HISS predicts that a F-on-C substitution (FC) in 4H-CSi (P6_3mc) (at the k site of C, total magnetic moment 0 μ_B for q = +1 and 1 μ_B for q = 0) (remark: such values missed their lab check) has a vertical photoionization energy (electron release from charge 0) of 1.31 eV and a vertical emission energy if radiative (hole capture at charge 0) of 2.37 eV.